Simulation summary

NiBe2Yb2Si2O10 (P2_1/c)
functional: r²SCAN+U
enthalpy of formation: -3.1 eV/atom

sodium bismuth disulfide (I4_1/amd)
functional: r²SCAN+rVV10
enthalpy of formation: -0.9 eV/atom

Fe2BiGdO6 (Pmn2_1)
functional: r2SCAN
enthalpy of formation: -2.1 eV/atom

sodium tin trifluoride (R-3)
functional: rev-vdW-DF2
enthalpy of formation: -2.5 eV/atom

CdSiF6 (R-3)
functional: r²SCAN+rVV10
enthalpy of formation: -3.1 eV/atom

L12 IrMn3
functional: r2SCAN
enthalpy of formation: -0.4 eV/atom

MnBiO2Cl (Cm)
functional: r²SCAN+rVV10
enthalpy of formation: -1.4 eV/atom

Re2Ta3Hf9 (P6_3/mmc)
functional: PBEsol
enthalpy of formation: -0.1 eV/atom

Sr3Pt17Au5 (R-3m)
functional: r2SCAN
enthalpy of formation: -0.4 eV/atom

BiPb2Rh3 (P-62m)
functional: r2SCAN
enthalpy of formation: -0.1 eV/atom

CoFeN (P4mm)
functional: r2SCAN
enthalpy of formation: 0.0 eV/atom

copper(I) tetrathiophosphate (Pmn2_1)
functional: r2SCAN
enthalpy of formation: -0.4 eV/atom

manganous oxide (Pbca)
functional: r2SCAN
enthalpy of formation: -1.9 eV/atom
experimental value: MnO (cubic, Fm-3m): formation enthalpy -385.1 kJ/mol (298 K)

Mn2Tb2O7 (Fd-3m)
functional: r²SCAN+U
enthalpy of formation: -2.9 eV/atom

ReThB4 (Cmmm)
functional: r2SCAN
enthalpy of formation: -0.6 eV/atom

Co4Li3S8 (P-3m1)
functional: r2SCAN
enthalpy of formation: -0.8 eV/atom